| Crystal | Symmetry | Method | Volume [Å³/atom] |
|---|---|---|---|
| Sc3MgCu4 | R-3m | r2SCAN | 16.5 |
| SrCaMn(PO4)2 | P-1 | r²SCAN+U | 12.9 |